First-principles data

We ran r2SCAN on the (111) face of L12 PuPd₃ [Pm3̄m] (slab thickness = 7.0 Å) and found that its density of states within about 0.2 eV of the Fermi level is 3.465 states/eV per atom. When the (0001) face of Mg₃YCu₃ [P6₃/m] (slab thickness = 6.5 Å) is calculated with HSE06 (remark: doubtful), the density of states within about 0.2 eV of the Fermi level is 0.341 states/eV per atom. We ran TASK on the (100) face of La₅Se₄S [I4/mmm] (slab thickness = 8.5 Å) (remark: doubtful) and found that its density of states within about 0.2 eV of the Fermi level is 0.483 states/eV per atom. We ran rev-vdW-DF2 on the (100) surface of ZrNiGe [P4/nmm] (13.3 Å film) and found that its density of states within about 0.2 eV of the Fermi level is 0.761 states/eV per atom. When CsCo₂S₂ [I4/mmm] is calculated with PBEsol, the density of states within about 0.2 eV of the Fermi level is 0.778 states/eV per atom, the spin polarisation near the Fermi level is 40.32 % and the largest spin moment on one atom is 0.695 μB. When BaInGe [P3m1] is calculated with HSE06, the density of states within about 0.2 eV of the Fermi level is 0.350 states/eV per atom and the mean Fermi velocity is 6.891 10⁵ m/s. We ran r2SCAN+D3(BJ) on the (100) face of IrAl₃ [P4₂/mnm] (slab thickness = 13.1 Å) and found that its density of states within about 0.2 eV of the Fermi level is 0.302 states/eV per atom. When SrNi2Ge2 [I4/mmm] is calculated with HISS, the density of states within about 0.2 eV of the Fermi level is 0.425 states/eV per atom.